At the HSE06+BSE level, KZrO₃ (space group C2/m) shows a lowest direct exciton binding energy of 1.756 eV, an E_opt (first bright exciton) of 3.671 eV and a BSE refractive index at 589 nm of 2.030.
According to DFT-PBEsol, Sc₃RuGa₂Zn₃ (space group P6̄2m) has a ΘD (elastic) of 307.4 K.
At the MS-B86bl level, a Te(Se) center (site 1 of 2) in Y₈C₃NSe₄ (space group R3̄m) (1 out of 8) shows an average DOS within approximately ±0.4 eV of the Fermi level of 0.172 states/eV per atom.
According to DFT-r2SCAN, Hf₃P (space group I4̄) has a formation energy per atom of -0.85 eV per atom.
At the DFT-r2SCAN level, the (010) surface of Sr₂CaAu (space group Pnma) (5.2 Å thin film) shows a surface energy γ of 0.46 J/m².
According to r²SCAN+D3(BJ)-ATM, a Ge(Bi) center in BaBi₂Al₂O₇ (space group R32) (1 out of 8) has a net spin magnetization integrated over the cell of 1 μB and a maximum local spin moment of 0.120 μB.
According to DFT-PBEsol, the (001) surface of NbCrTe₅ (space group P2₁/m) (20.1 Å thin film) has an average DOS within approximately ±0.2 eV of the Fermi level of 0.315 states/eV per atom, a spin polarization near the Fermi level of 45.36 % and a maximum local spin moment of 2.965 μB.
According to DFT-PBEsol, the (110) surface of BSi₂As (space group I4̄2d) (3.6 Å thin film) has a surface energy γ of 1.27 J/m².
According to DFT-HSE06, the (101̄1) surface of MgAg₃In₃ (space group R3̄) (12.7 Å thin film) has an average DOS within approximately ±0.2 eV of the Fermi level of 0.314 states/eV per atom.
At the DSH level, a neutral Ti(Pb) center (site 1 of 3) in Pb₃Hf₂TiO₉ (space group P3m1) (30-atom supercell) shows a computed largest eigenvalue gap in the neighborhood of the Fermi level of 2.095 eV, a computed E_LUMO − E_HOMO of 0.000 eV, a net spin magnetization integrated over the cell of 2 μB and a maximum local spin moment of 1.530 μB.
According to DFT-HSE06, a (100) surface slab of LaTaGe (approximately 8 Å thick, indexed in the ordered unit cell, with Sc on the outermost La sites) has an electron work function of 4.24 eV.
At the DFT-PBEsol level, the (100) surface of MgZn₂S₂Se (space group Imm2) (3.9 Å thin film) shows an EA of 3.35 eV.
At the PET-OMat-S (machine-learned potential) level, La2FeO4 (space group I4/mmm) shows a ΘD (elastic) of 365.8 K.
According to MS-PBEl, a Be(Ru) center in B2 ruthenium aluminide (1 out of 16) has an average DOS within approximately ±0.4 eV of the Fermi level of 0.644 states/eV per atom.
At the DFT-r2SCAN level, a F(N) center in CuPN₂ (space group I4̄2d) (1 out of 16) shows a computed largest eigenvalue gap in the neighborhood of the Fermi level of 1.713 eV and a computed E_LUMO − E_HOMO of 1.713 eV.
At the DFT-PBEsol level, Sr₂Ca₄La (space group P3m1) shows a formation energy per atom of 0.06 eV per atom.
According to OFR2, famatinite-type Cu₃AsSe₄ has an average DOS within approximately ±0.4 eV of the Fermi level of 0.395 states/eV per atom.
At the HISS level, the (112̄0) surface of MgBeZn₂Te₄ (space group P3m1) (10.6 Å thin film) shows a computed electronic band gap of 3.23 eV.
At the r²SCAN+SOC level, the (001) surface of Rh4InSn6 (space group I-42m) (4.8 Å film) shows a surface energy γ of 1.09 J/m².
According to r²SCAN+D4, Sb2S2Te (space group R-3m) has a formation energy per atom of -0.18 eV per atom.
At the r²SCAN+D3(BJ) level, Sr₂PdTeO₆ (space group C2/m) shows a formation energy per atom of -2.02 eV per atom.
According to HSE06+D3, Hf₃Pt₂Se₁₀ (space group C2/m) has an average distance from Hf to its 6 nearest neighbors of 2.654 angstrom.
At the MACE-MPA-0 (machine-learned potential) level, Ag₃Al₄ (space group R3̄m) shows a stiffness matrix element C44 of 29.80 GPa, a Hill-averaged Poisson ratio of 0.356, a longitudinal sound speed in the polycrystalline material of 4.445 km/s, an aggregate shear-wave velocity VS of 2.102 km/s and a ΘD (elastic) of 274.6 K.
According to DFT-PBEsol, the (001) surface of CoPd₂ (space group Immm) (12.1 Å thin film) has an electron work function of 4.73 eV.
At the SCAN0 level, a neutral V(Se) center (site 2 of 4) in Hg₃Zn₅S₄Se₄ (space group Pm) (32-atom supercell) shows a computed largest eigenvalue gap in the neighborhood of the Fermi level of 2.662 eV and a computed E_LUMO − E_HOMO of 2.662 eV.
At the HISS level, CaAl₄ (space group Fmmm) shows an average DOS within approximately ±0.4 eV of the Fermi level of 0.266 states/eV per atom.
According to r²SCAN+rVV10, the (101) surface of Ti₂Co₂Cu (space group P4/mbm) (10.5 Å thin film) (remark: doubtful: it includes the strain energy of another functional's geometry) has a surface energy γ of 2.49 J/m².
At the DFT-r2SCAN level, the (001) surface of HfTaSi (space group I4/mmm) (7.2 Å thin film) shows an electron work function of 3.28 eV.
At the DFT (LDA) level, a neutral Nb(Au) center in NbAu₂ (space group I4/mmm) (27-atom supercell) shows an average DOS within approximately ±0.4 eV of the Fermi level of 0.685 states/eV per atom.
According to v2-sregTM, RhNiP (space group P31m) has an average DOS within approximately ±0.4 eV of the Fermi level of 0.465 states/eV per atom.
At the r²SCAN+rVV10 level, an Au(Cu) center (site 4 of 5) in CoCu₇ (space group P2/m) (1 out of 28) shows an average DOS within approximately ±0.4 eV of the Fermi level of 0.398 states/eV per atom, a spin polarization near the Fermi level of -29.26 %, a net spin magnetization integrated over the cell of 7.125 μB and a maximum local spin moment of 1.861 μB.
According to DFT-PBEsol, a (100) surface slab of Ti₂Pd₂In (~11 Å thick, indexed on the ordered crystal's axes) has a computed electronic band gap of 0.00 eV.